At the r2SCAN level, a neutral Cu vacancy (site 3 of 4) in Pt2NiCu9 (space group Cmmm) (24-atom cell) shows a density of states within about 0.4 eV of the Fermi level of 0.585 states/eV per atom.
According to r2SCAN-L, iodine substituting for sulfur (site 1 of 4) in 6R-tantalum(IV) sulfide (2.78% I-doped) (remark: doubtful: the cells may differ in a second way, such as a distortion that only some of them made, so their differences needn't come from the stated change) has a density of states within about 0.4 eV of the Fermi level of 0.461 states/eV per atom.
According to HSE06, molybdenum substituting for niobium (site 3 of 7) in titanium niobium aluminum carbide TiNb₇Al₄C₄ (space group P3m1, no. 156) (14.3% Mo-doped) has a density of states within about 0.4 eV of the Fermi level of 0.315 states/eV per atom.
According to BEEF-vdW, silicon substituting for carbon in magnesium lanthanum cobalt carbide MgLa₂CoC (space group P4/mmm, no. 123) (substituted fraction x = 1/6) has a density of states within about 0.4 eV of the Fermi level of 0.757 states/eV per atom.
According to r2SCAN+SOC, zirconium monosulfide (ZrS) (space group P4/nmm, no. 129) has a density of states within about 0.4 eV of the Fermi level of 0.592 states/eV per atom.
At the HSE06 level, the neutral palladium vacancy in Sr-Pd-Al compound Sr₂PdAl (space group R3m, no. 160) (28-atom supercell) shows a density of states within about 0.4 eV of the Fermi level of 0.725 states/eV per atom.
According to PBEsol, Pb substituting for Bi in RbBi2 (space group Fd-3m) (1 in 16) (remark: doubtful: the k-mesh, or the interpolation on it, may be too coarse) has a density of states within about 0.4 eV of the Fermi level of 0.308 states/eV per atom.
At the r2SCAN level, aluminum at a substitutional site in bcc niobium metal (substituted fraction x = 1/32) shows a density of states within about 0.4 eV of the Fermi level of 1.279 states/eV per atom.